Computed values

Compound  Symmetry  System  Theory  Remark  Result
α-cristobalite SiO$_2$ (101) with a trimethylsiloxy grafting density of 2.4 nm⁻² and a surface OH density of 2.4 nm⁻²  -  P atom (in a molecule with no bond to the surface; bonded to 3 O and C) of intact adsorbed BuPO3H2, coverage 0.61 per nm²  r²SCAN ΔSCF on r²SCAN+rVV10 geometries  its lab check passed, but had no case like this; one of several forms of this termination  P 2p3/2 core ionization energy (relative to the vacuum level of the surface with no adsorbate, calibrated using one experimental peak) 138.24 eV
amorphous oxide of In and Ga in the atomic ratio 1:5  -  hydroxyl's H at interstitial H (charge -1; with two electrons trapped on metals)  HSE06 on r²SCAN geometries  such values missed their lab check, which had only other elements; a learned potential made the glass; some sites may ionize in a larger cell; some sites aren't minima in HSE06; most sites include a lasting rearrangement of the glass; most sites are probably less stable than at charge +1  absolute ²H quadrupole coupling constant C_Q, averaged over 33 sites 0.249 MHz; ²H C_Q magnitude (min. of 33 sites) 0.153 MHz; ²H quadrupole coupling e²qQ/h (C_Q), largest magnitude among 33 sites 0.310 MHz; variability (1 SD) in the magnitude of the ²H QCC (C_Q) across 33 sites 0.041 MHz; ²H quadrupole coupling constant magnitude C_Q averaged over the 11 sites where the parent O is coordinated by 2 Ga 0.240 MHz; ²H quadrupole coupling constant magnitude C_Q averaged over the 4 sites where the parent O is coordinated by 3 Ga 0.270 MHz
perovskite BaTiO$_3$ with 1 Ba replaced by Sr and 1 Ti by Hf in a supercell of 8 formula units  -  one quasi-random cell, stress-free, space group R3m, pseudocubic axes a ≤ b ≤ c  PBEsol on r²SCAN+rVV10 geometries  not checked against measurements  mean Born dynamical charge of barium in the a direction 2.79 e; average Ba Born charge Z* parallel to b 2.79 e; mean Z*$_{cc}$(Ba) 2.79 e; mean Born dynamical charge of strontium in the a direction 2.59 e; average Sr Born charge Z* parallel to b 2.59 e; mean Z*$_{cc}$(Sr) 2.59 e
the aqueous cleavage of the Si-N bond of Si(NH2)2(OH)-NH2 (a cluster model of silicon nitride) by acid hydrolysis with H3O⁺  -  3 further explicit waters, etchant at 1 mol/L, associative path  ωB97M-V/C-PCM//B3LYP-D4  this method missed its lab check  ΔG(IM2) relative to isolated reactants (adduct, T = 25 °C) -4.8 kJ mol⁻¹; ΔG(INT3, adduct) vs. separated reactants at 25 °C -87.8 kJ mol⁻¹; ΔG$_{TS4}$ relative to the sum of the isolated reactants (Si-N scission, T = 25 °C) -59.1 kJ mol⁻¹
Mo(110) (clean surface)  -  surface Mo atom (bonded to H and 10 Mo, and to Si of the adsorbate; level with the adsorbate-free surface's top heavy atom; one of 2 alike) beside reacted SiH2(NEt2)2 (split into C8H21N2Si (on Mo) and H (on Mo)), coverage 0.65 per nm²  r²SCAN ΔSCF on r²SCAN+rVV10 geometries  its lab check passed, but had no case like this; other products may be lower  E$_B$(Mo 3d5/2) (E$_F$ = 0, calibrated to one experimental line) 227.57 eV; ΔBE(Mo 3d5/2) vs. the substrate peak -0.32 eV; initial-state part of BE(Mo 3d5/2) − BE(substrate Mo 3d5/2) -0.28 eV; final-state (screening) contribution to the Mo 3d5/2 binding energy shift from the substrate line -0.04 eV
zinc-blende BN  -  Cr replacing B, charge +1, spin 1, about Td symmetry, nucleus: B with 4 N at 1.54 to 1.57 Å, 2.62 Å from the atom with the most spin, mean of 12 alike  HSE06  in a test radical the isotropic part was over 25% off the all-electron value  ¹¹B isotropic HFCC 7.09 MHz; ¹¹B anisotropic hyperfine constant b (A∥ = a + 2b) 1.59 MHz
non-crystalline In–Ga–Zn oxide with [In]:[Ga]:[Zn] = 1:4:1  -  O atom (bonded to 1 In, 2 Ga and 1 Zn; 3.16 Å from the defect) at an O vacancy (charge 0; the missing O was bonded to 3 In and 1 Ga; nearest metals Ga at 1.6 Å, In at 1.8 Å, In at 2.6 Å, In at 2.7 Å and Ga at 3.2 Å)  r2SCAN  such values missed their lab check; a learned potential made the glass  ¹⁷O C_Q 3.60 MHz; electric field gradient asymmetry parameter 0.05
AlN(10$\bar{1}$0) slab with each top Al terminated by a single NH$_2$ and each top N by a single H  -  surface N atom (bonded to 3 Al, and to Al of the adsorbate; 1.7 Å below the adsorbate-free surface's top heavy atom) beside the adsorbed product of the step N-AlMe2* + N2H4 → N-AlMe(NHNH2)* + CH4 (earlier: AlMe3 monomer binds at N-H and loses Me as CH4), coverage 1.08 per nm²  r²SCAN ΔSCF on r²SCAN+rVV10 geometries  its lab check passed, but had no case like this; the product may have lower forms  N 1s core ionization energy (relative to the vacuum level of the surface with no adsorbate, calibrated using one experimental peak) 400.93 eV; ΔBE(N 1s) vs. the substrate peak 0.06 eV; initial-state part of BE(N 1s) − BE(substrate N 1s) -0.02 eV; final-state (screening) contribution to the N 1s binding energy shift from the substrate line 0.08 eV
Si  Fd$\bar{3}$m, cubic  interstitial Na at the 90° Shockley partial, Burgers vector 1/6⟨112⟩, line along ⟨110⟩, glide plane (111), core structure: glide set, with the single-period reconstruction, one defect per 15.4 Å of line  r2SCAN  -  nearest-neighbour distance of Na in the bulk, charge state +1 2.51 Å; Löwdin charge of Na in the bulk, charge state +1 0.76 e
a Ge vacancy near the interface of SiO2 on Si0.5Ge0.5(001) strained to Si  -  6.2 Å into the Si0.5Ge0.5 from interface 2, at a site bonded to 2 Ge + 2 Si  HISS  one site in one model; a nearby site is lower; a lower state of another sort isn't counted; not converged with the cell's size; the same calculation in HSE06 missed its lab check  U_eff (q = -2) 0.83 eV
bare rutile TiO2(110)  -  ordered monolayer of the sulfonic acid C8H18O3S (R-SO3H → RSO3* + H*, R = octyl, H* on a surface anion), 5.23 molecules per nm², 2 per cell  optB88-vdW on rev-vdW-DF2 geometries  this kind of calculation missed its lab check; sensitive to the slab's thickness; such changes were mostly too negative; not every molecule is bonded to the surface; protons moved, so the layer isn't quite the equation's product  work function shift relative to the uncoated surface, from the vacuum potential step in the absence of band bending -0.95 eV
Rh  Fm$\bar{3}$m, cubic  step along [001] on the (110) surface, unreconstructed, one layer high, from the vicinal (210) surface with terraces 4.0 Å wide  r²SCAN+rVV10 on rescaled PBEsol geometries  run without spin, though a magnetic state lies lower; rough, as it depends on the slab's thickness; such dipoles came out smaller than the few measured ones  step dipole moment per repeat unit (positive when it reduces the work function) -0.016 D
scission of surface-bound IrCl(CO)$_3$ into surface-bound IrCl(CO)$_2$ and CO on Ir(111) predosed with B to 21.3 atoms/nm²  -  1.03 nm² cell  RPBE//rev-vdW-DF2  the surface itself rearranges; an adsorbed state may be short-lived; the barrier may be too high, as the path starts above the reactants' lowest state; the search may have missed a lower arrangement of the layer  reaction barrier measured from the adsorbed reactant 0.56 eV
θ-Al$_2$O$_3$  -  Br$_{\mathrm{i}}$ diffusion, path: the lowest for long-range travel along one line, charge +1  PBEsol  not checked against measurements  lowest principal value of the elastic dipole difference, saddle point minus orientation-averaged ground state (positive = expansive) -9.9 eV; intermediate principal component of the activation elastic dipole, saddle point minus orientation-averaged ground state (positive if it expands the crystal) 5.0 eV; largest eigenvalue of ΔP$_{ij}$ = P$_{ij}$(saddle) − ⟨P$_{ij}$(ground state)⟩ averaged over orientations (positive for lattice expansion) 10.1 eV
reaction of SiF$_3$(OAl(OH)$_2$(H$_2$O)) with H$_2$O in water to yield SiF$_3$(OH) and Al(OH)$_3$(H$_2$O)  -  undissociated molecules at 1 mol/L in pure water, no explicit solvent  ωB97M-V/SMD//B3LYP-D4  checked against only a few measurements  Gibbs free energy change for the reaction at 25 °C 27.1 kJ mol⁻¹; electronic energy change of the reaction 51.0 kJ mol⁻¹
wurtzite GaN  P6$_3$mc, hexagonal  pair made of a Ga vacancy defect and Mn replacing Ga, charge +1, spin 2, about C1 symmetry, nucleus: Ga with 4 N at 1.93 to 1.96 Å, 6.11 Å from the atom with the most spin  HSE06  a state with opposed spins is lower; the ground state is unsure  ⁶⁹Ga quadrupole coupling constant 10.8 MHz; asymmetry parameter η 0.12; spin density integrated over the atom's Voronoi cell -0.004 electrons; atomic s spin population ρ$_s$ (PAW sphere) -0.006 electrons; l = 1 component of the spin population in the atom's PAW sphere -0.010 electrons; integrated d spin density inside the atomic PAW sphere 0.009 electrons
Si on Ga's site with added H near the interface of pseudomorphic Al0.25Ga0.75N on GaN(0001)  -  3.6 Å into the GaN from interface 1, the Ga face, (0001), of GaN against Al0.25Ga0.75N  HISS  one site in one model; the passivant doesn't stay bonded at the defect; not checked against measurements  ΔE(passivation) with H$_2$ molecules as the source or sink of atoms, for ε$_F$ at midgap in GaN (negative values exothermic) 1.19 eV
amorphous In-Ga-Zn oxide (In:Ga:Zn = 1:3:2)  -  O atom (bonded to 2 Ga and 1 Zn; 3.60 Å from the defect) at an O vacancy (charge 0; the missing O was bonded to 1 Ga and 3 Zn; nearest metals Zn at 1.2 Å, Ga at 1.4 Å, Zn at 3.0 Å, Zn at 3.2 Å and Ga at 3.2 Å)  HSE06 on r²SCAN geometries  such values missed their lab check; a learned potential made the glass; includes a lasting rearrangement of the glass  ¹⁷O C_Q -4.28 MHz
O-site F in amorphous In-Ga mixed oxide ([In]:[Ga] = 1:1)  -  mean over sites  HISS  a learned potential made the glass; not checked against measurements; the sites that gave a value needn't be typical  Fermi level, counted upwards from the conduction band minimum, at which the ion takes two electrons and parts into a neutral O vacancy and a distant ion (charge +1) 0.35 eV
cubic ZnS  -  H interstitial, net spin 0 μB at charge +1 and 1 μB at charge 0  HSE06  a lower electronic state was found; one charge is never the lowest (negative U); one vibration describes it poorly; from an extrapolated curve; such barriers missed their lab check, and real ones can be far lower  classical barrier to electron trapping by the defect in charge state +1, from configuration-coordinate curves 0.21 eV
bare Co(0001)  -  ordered monolayer of the phosphonic acid C7H9O3P (R-PO(OH)2 → RPO3H* + ½ H2, R = benzyl), 3.17 molecules per nm², 1 per cell  optB88-vdW on rev-vdW-DF2 geometries  not checked against measurements; noisy by about 0.05 eV  work function of the bare surface 5.23 eV
the reactant complex of the gas-phase protolysis InF3 + HN(CH3)2 → In(N(CH3)2)F2 + HF  -  singlet  ωB97M-V//ωB97X-D3(BJ)  not checked against measurements  ΔH(298 K) relative to separated reactants -160.3 kJ mol⁻¹
decomposition of adsorbed Si$_3$H$_8$ to adsorbed SiH$_3$SiHSiH$_3$ and adsorbed H on silicon-terminated TaSi$_2$(10$\bar{1}$2) with 11.8 preadsorbed silicon atoms per square nanometer  -  1.53 nm² cell  harmonic transition-state theory on optB88-vdW//rev-vdW-DF2  the same calculation in rev-vdW-DF2 missed its lab check on clean surfaces' barriers  log10(k$_1$/s⁻¹), forward step, T = 200 °C 6.3; log10(k$_1$/s⁻¹), forward step, T = 300 °C 7.2; log10(k$_1$/s⁻¹), forward step, T = 400 °C 7.9; log10 of the backward rate constant in site⁻¹ s⁻¹ at 300 °C and unit coverages -2.5; log10 γ at 300 °C, γ = reaction probability per gas-surface collision -3.0
SiC  F$\bar{4}$3m, cubic  Ti on Si's site at the Si core of the 30° Shockley partial, Burgers vector 1/6⟨112⟩, line along ⟨110⟩, glide plane (111), core structure: glide set, with its core atoms paired along the line, one defect per 12.3 Å of line  HSE06 on r²SCAN geometries  not checked against measurements  lowest-formation-energy charge state in the dislocation core, E$_F$ at midgap 0.00 e; most stable charge state in the bulk with the Fermi level at mid-gap 0.00 e; charge transition level ε(+2/0) at the dislocation core, relative to the bulk VBM 0.86 eV